Calculations on chalcopyrite CuAlTe2 with r²SCAN yield a ΔH_f of -0.42 eV atom⁻¹.

With r²SCAN, we obtain for the yttrium rhodium arsenide YRhAs (P-62m) a ΔH_f of -1.23 eV atom⁻¹.

Calculations on the thallium thorium fluoride Tl2ThF6 (P-62m) (gap: HSE06) with the Bethe-Salpeter equation (on r2SCAN's bands) yield a BSE-calculated electron–hole binding energy of the lowest-lying spin-singlet exciton of 0.747 eV, an energy of the first bright exciton relative to the lowest singlet exciton of 0.000 meV, a total oscillator strength f_tot of the first bright exciton of 2.81 per nm³, an oscillator strength of the first bright exciton along its strongest polarization direction of 8.4 per nm³ and an energy of the lowest singlet exciton relative to the lowest triplet of 594.2 meV.

With r²SCAN, we obtain for cubic Cs2CuSbCl6 a ΔH_f of -1.49 eV atom⁻¹.

Calculations on the rubidium aluminum carbide RbAlC4 (P6222) with HSE yield a theoretical direct band gap of 5.27 eV.

With an optimally tuned hybrid, we obtain for NaCa4(BO3)3 (Ama2) a theoretical band gap E_g of 7.53 eV.

With HSE, we obtain for the rubidium lithium scandium fluoride Rb2LiScF6 (Fm-3m) a ΔH_f of -3.46 eV atom⁻¹.

With r²SCAN, we obtain for intermetallic SrMgAl (P-62m) a magnetic moment per atom of 0.00 μB per atom.